DFT results

cubic ordered AlSb0.75As0.25 (P-43m, #215), Te on the Sb site, ordered phase of the alloy; HSE06 + a hydrogenic model with r2SCAN's band mass (remark: spin-orbit coupling matters here, and is left out; this method missed its lab check); transition level ε(+/0) measured from the VBM: 1.40 eV; transition level ε(+/0) measured down from the CBM: 0.02 eV
splitting of surface-bound AlH(CH3)2 into surface-bound Al(CH3)2 and H on the Al/Ir-terminated (110) face of IrAl already carrying 2.9 PF3 adsorbates per square nanometer, A = 1.02 nm²; harmonic transition-state theory on r2SCAN+rVV10//rev-vdW-DF2 (remark: the same calculation in rev-vdW-DF2 missed its lab check on clean surfaces' barriers; a bond is so stretched that an adsorbate may be little more than its pieces; no saddle, as the path falls straight to the products); log10 kf(200 °C) in s⁻¹: 11.2; log10 kf(300 °C) in s⁻¹: 11.4; log10 kf(400 °C) in s⁻¹: 11.6; 300 °C reverse rate constant per site at unit coverages, log10(k/s⁻¹): 9.2
Si3≡Si• dangling bond near the HfO2/Si(001) interface, 0.7 Å into the Si from interface 2, the lower (001) face of Si against HfO2, total charge 0, reaction: Si• + HF → Si-F + H; RPBE + transition-state theory with a kT/h prefactor (remark: one path at one site in one model; the released atom ends up bonded, not free; more than one step, with one saddle converged; a carrier stays in the bands, so the reacting atoms have another charge; not checked against measurements); log10 of the ZPE-corrected reverse rate constant in s⁻¹ at 125 °C: 1.9; log10 of the ZPE-corrected reverse rate constant in s⁻¹ at 400 °C: 6.6
wurtzite BeO (P63mc), B on Be's site next to F on O's site, charge -1, C1 symmetry, atom: the defect's B, with 2 O and 2 Be as neighbours; PBEsol at r2SCAN's lattice; Einstein wavenumber ν̃_E in the stiffest direction with the remaining atoms held fixed: 851 1/cm
monoclinic ZrO2, Ta–Cl defect pair (Ta(Zr)–Cl(O)), charge -1, spin 1/2, on the O site with 3 Zr at a mean 2.09 Å, about C1 symmetry, nucleus: Zr with 6 O at 2.03 to 2.26 Å and 1 Cl at 2.60 Å, 3.64 Å from the atom with the most spin; PBEsol on HSE06 geometries (remark: not checked against measurements; this charge is never the stable one; the sign means little, as η is near 1); quadrupole interaction constant eQV_zz/h for zirconium-91: 36.1 MHz
bare CoSi2(111), ending in a Si-Co-Si trilayer, ordered monolayer of the carboxylic acid C19H38O2 (R-COOH → RCOO* + ½ H2, R = octadecyl); rev-vdW-DF2 (remark: not checked against measurements; a small difference, which magnifies errors); differential reaction energy per molecule from 3.28 to 4.10 molecules/nm² (negative = favorable): -3.8 eV; differential reaction energy per molecule from 4.10 to 5.47 molecules/nm² (negative = favorable): 2.9 eV
Cu diffusion along the coincidence interface of Rh(111) with Si-terminated 3C-SiC(111), matched at 4:3 surface cells, rotated by 30°, SiC strained by 0.7% and 0.7%; DFT (r2SCAN) (remark: this method missed its lab check; an idealized interface; may depend on the cell's width); Em(Cu_i) along [-101], interstitial or interstitialcy: 0.60 eV; Em(Cu_i) along [1-21], interstitial or interstitialcy: 0.60 eV
Ni3Si (Pm-3m), cleavage on the (100) plane, L12 structure, cut between atomic planes 1.73 Å apart, with Ni and Si outermost on one side and Ni on the other; DFT (r2SCAN) (remark: r2SCAN probably overstates the clean faces' magnetism); cleavage stress σ at an opening of 0.15 Å (unrelaxed): 20.9 GPa; cleavage stress σ at an opening of 0.3 Å (unrelaxed): 32.7 GPa; cleavage stress σ at an opening of 0.45 Å (unrelaxed): 38.5 GPa; cleavage stress σ at an opening of 0.51 Å (unrelaxed): 38.9 GPa; cleavage stress σ at an opening of 0.6 Å (unrelaxed): 38.3 GPa; cleavage stress σ at an opening of 0.8 Å (unrelaxed): 35.2 GPa
reaction AlH2(CH3O)* → AlH(CH3O)* + H* on Al-terminated D023-ZrAl3(110); harmonic transition-state theory on RPBE//rev-vdW-DF2; log10 kf(200 °C) in s⁻¹: 11.1; log10 kf(300 °C) in s⁻¹: 11.5; log10 kf(400 °C) in s⁻¹: 11.8; 300 °C reverse rate constant per site at unit coverages, log10(k/s⁻¹): 11.9; log10 of the fraction of gas-phase collisions with the surface that lead to reaction at 300 °C: 0.0
a-InGaZnO (In:Ga:Zn = 5:1:3), In atom (with a share of the trapped electrons; neighbours O at 2.12, 2.14 and 2.16 Å; nearest metal Zn at 2.54 Å; 2.86 Å from the defect) at interstitial H (charge -1; as a hydroxyl; nearest metals Zn at 2.3 Å, In at 2.6 Å, Ga at 2.8 Å, In at 2.9 Å and Zn at 3.0 Å); HSE06 ΔSCF on r2SCAN geometries (remark: not checked against measurements; a learned potential made the glass; it may ionize in a larger cell; metals trap two of the electrons, and in HSE06 such forms are almost never as stable as charge +1; without the cell's charged background, about 0.2 eV higher per unit of positive charge); In 3d core-level shift (CLS) from the mean In binding energy in the pristine film: -0.55 eV
ferroelectric o-phase (Pca21) ZrO2 (001) layer between two grounded Ti-terminated TiN (111) contacts, 8 cation planes thick, rock-salt TiN strained to fit the film, abrupt single-domain model, polarization counted from cubic fluorite, with 1/2 N added for each outermost cation at its top interface, polarized toward the top interface; TASK on r2SCAN+rVV10 geometries (remark: not checked against measurements; a band edge is near the Fermi level in r2SCAN+rVV10, so carriers may spill into the film in the reference capacitor; electrons in the film probably pin an interface's barrier in the reference capacitor); shift in the top-electrode electron injection barrier, referenced to the stoichiometric interface: 0.47 eV
alpha-Al2O3 (R-3c), Cl on O's site next to F on O's site, charge +1, spin 1/2, about C1 symmetry, nucleus: Al with 4 O at 1.77 to 2.01 Å and 1 Cl at 2.18 Å, 2.56 Å from the atom with the most spin; PBEsol on HSE06 geometries (remark: this charge is never the stable one; the sign means little, as η is near 1); ²⁷Al quadrupolar coupling constant: -5.41 MHz
Li and Hf co-doped wurtzite AlN (8.33% and 16.7% of cation sites, respectively), unstressed, one Al36Hf8Li4N48 SQS, uniform polarity inversion across the flat-layer hexagonal state; DFT (r2SCAN) (remark: the same calculation in r2SCAN+rVV10 missed its lab check; real films switch at far lower fields); homogeneous-switching coercive field from the path's steepest slope, forward: 14.9 MV/cm; intrinsic Ec from the steepest slope of the path (backward): 16.1 MV/cm
beta-Si3N4, H–vacancy defect pair (H(i)–Vac(Si)), net spin moment: 0 μB for charge +1, 1 μB for charge 0, metastable defect configuration for charge 0; DFT (r2SCAN) (remark: the same atoms are lower as another defect; the spin is unsure; such barriers missed their lab check, and real ones can be far lower); classical activation energy for hole capture at charge 0, from the CC diagram: 0.02 eV; hole capture barrier from Marcus theory (initial charge state 0): 0.01 eV
V_N near the Al2O3/Al0.25Ga0.75N(0001) interface, Al2O3/Al0.25Ga0.75N interface 1, gallium-polar (0001) orientation of the Al0.25Ga0.75N, 1.5 Å into the Al0.25Ga0.75N; hybrid DFT (HSE06) (remark: one site in one model; a metastable level; this method missed its lab check); defect transition level (0/-1) above EV of Al0.25Ga0.75N: 3.33 eV
amorphous In-Ga-Zn oxide (In:Ga:Zn = 1:3:6), Ga atom (bonded to 4 O; 2.50 Å from the defect) at an O vacancy holding two H (charge 0; as two H on metals; the missing O was bonded to 2 Ga and 1 Zn; nearest metals Ga at 1.8 Å, Ga at 1.9 Å, Zn at 2.5 Å, Ga at 2.6 Å and Zn at 3.2 Å); DFT (r2SCAN) (remark: not checked against measurements; a learned potential made the glass; with the core hole its sign may differ); Ga 1s XPS binding energy shift (initial-state approximation) referenced to the mean of all Ga sites in the defect-free film: -0.42 eV; initial-state Ga 1s core-level binding energy shift relative to the same atom in the defect-free structure: 0.11 eV
gas-phase protonolysis of the Rh–Cp bond in CpRh(CO)2 by CH3CH2OH, giving Rh(CH3CH2O)(CO)2 + CpH; r2SCAN-D4//ωB97X-D3(BJ) (remark: the same calculation in ωB97M-V missed its lab check on activation energies; the saddle lies below the separated products); enthalpy of activation at 298 K (singlet pathway, from separated reactants): 74.4 kJ mol⁻¹
α-cristobalite SiO2(101) surface with 4.9 single silanol groups/nm², reaction O-AlEt2* + N2O → O-AlEt(OEt)* + N2 (oxidant's insertion; following O-H* + AlEt3 → O-AlEt2* + C2H6; the grafted Al is bonded to one O and one OH of the surface), simulation cell of area 1.63 nm²; transition-state theory on rev-vdW-DF2//r2SCAN+rVV10 (remark: not checked against measurements); log10 k for the surface reaction of the adsorbed reactant (k in s⁻¹, 300 °C): 0.9; log10 k for the surface reaction of the adsorbed reactant (k in s⁻¹, 400 °C): 2.6
reaction AlH(hfac)* → Al(hfac)* + H* on Cu(111), hfac: hexafluoroacetylacetonate; r2SCAN+rVV10//rev-vdW-DF2 (remark: this method puts whole depositions too far uphill); reaction energy with each species adsorbed separately: -0.07 eV
the reaction SiBr3CH3* → SiBr2CH3* + Br* on Si/Ti-terminated C54-TiSi2(131) (axes a < b < c); rev-vdW-DF2; Si–Br distance in the transition state, breaking bond: 2.51 Å; absolute value of the transition-state imaginary frequency, frozen slab: 43 1/cm; Bader charge on the adsorbate in the transition state (net): -0.48 e; E_ZPE(TS) − E_ZPE(IS): -0.03 eV
amorphous HfO2 with 6.7 F atoms/nm², surface Hf atom (bonded to 5 O and F, and to C of the adsorbate; 3.3 Å below the adsorbate-free surface's top heavy atom) beside intact adsorbed GaMe3, 0.84 nm⁻² coverage; r2SCAN on r2SCAN+rVV10 geometries (remark: one small patch, and a learned potential made the glass; the surface is metastable, as it has a lower form); Bader charge on Hf in the ground state: 2.62 e; Bader charge of Hf with the core hole (hole charge included): 2.72 e
monoclinic B4C (Cm, #8), I on the C site, site 2a, first coordination shell 4 × B, average site–B distance 1.56 Å; DD-RSH-CAM (remark: this charge state isn't settled); I–B nearest-neighbour bond length for charge +2: 2.02 Å; off-center displacement of I (charge state +2): 0.49 Å; I–B nearest-neighbour bond length for charge +1: 2.02 Å; off-center displacement of I (charge state +1): 0.51 Å; I–B nearest-neighbour bond length for charge -2: 2.05 Å; off-center displacement of I (charge state -2): 0.56 Å
BiSbTe3 (P2/m), Nb on Bi's site, an ordered alloy; DD-RSH-CAM; Nb–Te nearest-neighbour bond length for charge +2: 2.77 Å; off-center displacement of Nb (charge state +2): 0.22 Å; Nb–Te nearest-neighbour bond length for charge +1: 2.80 Å; off-center displacement of Nb (charge state +1): 0.22 Å; Nb–Te nearest-neighbour bond length for charge 0: 2.84 Å; off-center displacement of Nb (charge state 0): 0.20 Å
amorphous ternary oxide containing gallium and zinc in a mole ratio of 1 to 2, Ga atom (bonded to 4 O at 1.83 to 1.92 Å), defect-free quenched configuration #7; DFT (r2SCAN) (remark: such values missed their lab check; a learned potential made the glass); quadrupole interaction constant C_Q of the ⁷¹Ga nucleus: 16.1 MHz; asymmetry parameter of the nuclear quadrupole interaction: 0.54